DFT results

tetragonal magnesium difluoride; GGA-PBE; theoretical widest gap in the density of states around EF 6.834 eV; theoretical highest occupied to lowest unoccupied eigenvalue gap 6.834 eV [experimental value: band gap = 12.0 eV]